DFT results

orthorhombic palladium disulfide, neutral S-on-Pd antisite, 24-site supercell, μ_Pd at the Pd-rich limit | PET-OMat-S (machine-learned potential) (remark: doubtful: it includes the strain energy of another functional's geometry) | defect formation energy 2.7 eV
trigonal InAl<sub>3</sub>N<sub>3</sub>As in P3m1, neutral As-on-Al antisite (next to 1 N), 32-atom supercell, +3% in-plane biaxial strain, (0001)-oriented in the ordered crystal's frame, pure-element reservoirs | GGA-PBEsol | defect formation energy 0.5 eV
Ge<sub>2</sub>SSe, neutral Se-on-Ge antisite (next to 1 S and 2 Se) in a sheet, pure-element reservoirs, 32-atom supercell | GGA-PBE (remark: doubtful) | defect formation energy 1.5 eV
hafnium zirconium titanium sulfide (Hf<sub>2</sub>ZrTiS<sub>8</sub>), neutral vacancy on the S sublattice (next to 2 Hf and 1 Ti) in a sheet, pure-element reservoirs, 36-atom supercell | GGA-PBE (remark: doubtful: it includes the strain energy of another functional's geometry) | defect formation energy 2.7 eV